Calculated properties

Calculations on a (110)-oriented surface of ordered Cd0.75Zn0.25Te [P-43m, cubic] (Te termination above 2 Cd and, on the other side, CdZnTe2 termination above Te) with r2SCAN+rVV10 yield an average surface formation energy of 0.38 J m-2 and a mean tensile surface stress τ (in-plane average) of 0.3 N/m.